DFT results

ordered Hf1.5Ti1.5Au in Pmma, orthorhombic, 2/2 SL | DFT (PBEsol) | calculated E_gap 0.00 eV
Rb2Pb2AsBi in P3m1, trigonal | HSE06 hybrid DFT (remark: doubtful) | calculated E_gap 0.50 eV
cubic perovskite strontium metasilicate | LC-ωPBE | calculated E_gap 10.52 eV
ordered ReSTe0.5Se0.5 in P-4m2, tetragonal, 2/2 SL | HSE12 | calculated E_gap 0.86 eV